Compound, Case, Theory, "E_kin,⊥(SiO) at t = 4.86 fs [eV]", "E_kin,⊥(SiO) at t = 9.9 fs [eV]", "E_kin,⊥(SiO) at t = 14.97 fs [eV]", "E_kin,⊥(SiO) at t = 21.01 fs [eV]", "E_kin,⊥(SiO) at t = 28.79 fs [eV]", "E_kin,⊥(SiO) at t = 37.04 fs [eV]"
bare β-Si3N4(10-10) after 2 N → 3 O substitution at 6.0 nm⁻², "recoil ejection of SiO from the surface, SiO with its shared ligands kicked outward normal to the surface, its Si bonded to 3 surface O atoms and its O atoms making 1 bonds to surface Si, Si 2.42 Å under the uppermost atom, 1.32 nm², 0 K, one run at 29.02 eV recoil", r²SCAN molecular dynamics, 25.61, 21.43, 17.45, 13.57, 9.29, 5.95